First-principles data

HfO$_{4}$Zr (P-1), $\mathrm{V_{O}}$, site 2i at 0.43 0.17 0.34 | DD-RSH-CAM (remark: further charges may be stable) | zero-phonon line energy E$_{ZPL}$ for capture of a hole by the defect with charge +1 4.31 eV | relaxation energy E$_{rel}$ (hole capture, initial charge +1) 1.16 eV | average vibrational quantum for hole capture by a center of charge +1 53 meV | lower bound on the electron–phonon coupling strength (Huang–Rhys S) for hole capture at defect charge +1 21.8 | classical activation energy for non-radiative capture of a hole by the defect with charge +1 2.13 eV | peak emission energy E$_{em}$ for hole capture at charge +1 (if radiative) 3.15 eV
CCl$_{2}$N$_{2}$Sr$_{2}$ (C2/m), $\mathrm{S_{Cl}}$ | r²SCAN with HSE06 band edges | luminescence band width at 300 K for capture of an electron by the defect with charge 0 0.55 eV
Br$_{3}$CsCu (001) surface (C222$_{1}$), terminated by half a plane of CsBr over Br, from the bulk band edges | HSE06 | electron affinity χ 5.19 eV
CdCe (211) surface (P4/mmm), terminated by CdCe over CdCe | r2SCAN | isotropic part of the surface stress tensor (positive for tension) 0.8 N/m
B$_{3}$Ti$_{2}$ (001) surface (Cmcm), terminated by B3Ti2 over B3Ti2 | r2SCAN | isotropic part of the surface stress tensor (positive for tension) 4.3 N/m
scheelite O$_{4}$SrW (I4$_{1}$/a), $\mathrm{F_{O}}$, in the growth that favours it most | r²SCAN with HSE06 band edges | E$_{form}$ (E$_{F}$ at midgap) 0.54 eV
CdMgO$_{2}$ (R3m), $\mathrm{Li_{Cd}}$ | HSE06 (remark: further charges may be stable) | trap level E$_{t}$ − E$_{v}$ (1+/0) 0.38 eV | trap depth E$_{c}$ − E$_{t}$ (1+/0) 1.79 eV | trap level E$_{t}$ − E$_{v}$ (0/1−) 0.61 eV | trap depth E$_{c}$ − E$_{t}$ (0/1−) 1.56 eV
AlInO$_{4}$Zn (010) surface (Cmcm), terminated by 2 O over Zn | r2SCAN | vertical relaxation of surface oxygen (negative towards the centre of the slab) -0.04 Å
OSeU (103) surface (P4/nmm), terminated by Se over U | r2SCAN | μ$_{loc}$ (topmost U atoms) 1.56 μB
Ag$_{3}$BiO$_{3}$ (I4$_{1}$), $\mathrm{O_{i}}$ | r²SCAN with HSE06 band edges (remark: further charges may be stable) | ZPL of the conduction-band-to-defect transition (initial charge state -1) 1.38 eV | Franck–Condon shift for electron capture at charge -1 0.43 eV | emission peak energy for radiative electron capture in charge state -1 0.96 eV | luminescence band width at 300 K for capture of an electron by the defect with charge -1 0.39 eV
Cl$_{8}$CsH$_{2}$Sb (P-1), $\mathrm{H_{i}}$, in equilibrium with the phases into which the crystal would decompose | r²SCAN+rVV10 with HSE06 band edges | defect formation energy ΔH$_{D}$,q (q = +1, E$_{F}$ = E$_{V}$) -1.39 eV | defect formation energy ΔH$_{D}$,q (q = 0, E$_{F}$ = E$_{V}$) 0.76 eV | defect formation energy ΔH$_{D}$,q (q = -1, E$_{F}$ = E$_{V}$) 3.46 eV
InYbZn (10-10) surface (P6$_{3}$/mmc), terminated by ZnIn over 2 Yb | r2SCAN | workfunction 4.55 eV